Computed values

When the gas-phase dissociative ionization e⁻ + Ti(MeCp)F3 → TiF3⁺ + MeCp + 2 e⁻ is calculated with B2GP-PLYP-D3(BJ)//ωB97X-D3(BJ) (remark: not checked against measurements), the thermochemical threshold energy at 0 K is 12.66 eV. When dissociative attachment of an electron to an isolated Fe(NO) molecule yielding NO⁻ and atomic Fe is calculated with PBE0-D3(BJ)//ωB97X-D3(BJ) (remark: not checked against measurements; a ground state's spin is unsure), the thermochemical threshold energy at 0 K is 1.16 eV.